DFT results

* bond scission in cyclo[C(C(C)(CH3))CHCHC(C)CHCH]* that forms cyclo[C(C(C)(CH3))CHCC(C)CHCH]* and an adatom of H on Ru(10-11): harmonic transition-state theory on RPBE//rev-vdW-DF2 lg(k_fwd/s⁻¹) at 200 °C 5.9, lg(k_fwd/s⁻¹) at 300 °C 7.2, lg(k_fwd/s⁻¹) at 400 °C 8.1, log10 kb (s⁻¹ per site, unit coverages) at 300 °C 7.7
* loss of one F atom from adsorbed SiFCH3 to the Mo(110) surface, leaving SiCH3* and F*: harmonic transition-state theory on r2SCAN+rVV10//rev-vdW-DF2 (remark: the same calculation in rev-vdW-DF2 missed its lab check on barriers) lg(k_fwd/s⁻¹) at 200 °C 10.7, lg(k_fwd/s⁻¹) at 300 °C 11.1, lg(k_fwd/s⁻¹) at 400 °C 11.4, log10 kb (s⁻¹ per site, unit coverages) at 300 °C 4.8
* elementary step Rh(cyclo[CH2CHCHCHCHCH])(ads) → Rh(ads) + cyclo[CH2CHCHCHCHCH](ads) on the Rh(211) surface: harmonic transition-state theory on r2SCAN+rVV10//rev-vdW-DF2 (remark: the same calculation in rev-vdW-DF2 missed its lab check on barriers; the slab's lower magnetic state isn't used) lg(k_fwd/s⁻¹) at 200 °C 6.0, lg(k_fwd/s⁻¹) at 300 °C 7.2, lg(k_fwd/s⁻¹) at 400 °C 8.0, log10 kb (s⁻¹ per site, unit coverages) at 300 °C 8.1
* the reaction NH3* → NH2* + H* on Ir(111): harmonic transition-state theory on optB88-vdW//rev-vdW-DF2 (remark: the same calculation in rev-vdW-DF2 missed its lab check on barriers) lg(k_fwd/s⁻¹) at 200 °C 0.5, lg(k_fwd/s⁻¹) at 300 °C 2.6, lg(k_fwd/s⁻¹) at 400 °C 4.1, log10 kb (s⁻¹ per site, unit coverages) at 300 °C 5.4, log10 of the reactive sticking coefficient at 300 °C -2.5